Computed values

Formula, Space group, experiment, Method, Remark, E_f [eV atom⁻¹]
KBiZr2O6, P4/mmm, -, r2SCAN, -, -2.79
cubic HfO2, Fm-3m, HfO2 (phase not stated): formation enthalpy -3.92 eV/atom (298 K), RPBE, doubtful: it includes the strain energy of another functional's geometry, -3.27
Li2ZnGeO4, No. 12, -, r2SCAN, doubtful: it includes the strain energy of another functional's geometry, -2.00
VMoSSe3, No. 156, -, LDA, doubtful, -0.82
Pb2TiSnO6, R3m, -, MACE-MPA-0 (machine-learned potential), -, -1.99
CoAs2P2, No. 14, -, PBE, -, -0.15
TaMo3, R-3m, -, PBE, doubtful: it includes the strain energy of another functional's geometry, -0.09
TaReS2Se2, No. 156, -, LDA, -, -0.69
Hf4SiC, No. 74, -, PBE, -, -0.36
lithium cobalt silver oxide (Li3Co3AgO6), No. 1, -, PBE+U, -, -1.46
Na2SrSiS4, No. 112, -, WC, doubtful: it includes the strain energy of another functional's geometry, -1.20
Hf2ZrNbO8, Cmmm, -, MACE-MPA-0 (machine-learned potential), -, -3.36
HfZr2SiS8, No. 25, -, PBEsol, -, -0.97
TaWS2Se2, P3m1, -, rev-vdW-DF2, -, -0.86
ordered Sc0.875Al0.125N, No. 10, -, PET-OMat-S (machine-learned potential), -, -1.84
vanadium molybdenum carbide (VMoC2), No. 166, -, PET-OMat-S (machine-learned potential), -, -0.20